| formula | symmetry | theory | remark | calculated band gap Eg [eV] | observed |
|---|---|---|---|---|---|
| Cu2HgTiS4 | I-42m, #121 | PBE0 | - | 1.99 | - |
| Cd2Sn2P3Sb | C2, #5 | GGA-PBEsol | doubtful: the gap is so narrow that the bands may be crossed or inverted | 0.07 | - |
| AgCd2GaSe4 | I-42m, #121 | evGW0@PBEsol | - | 1.27 | AgCd2GaSe4 (phase not stated): band gap = 1.74 eV (77 K, approximate value) |
| Cu3Ti | Fm-3m, #225 | WC | - | 0.00 | - |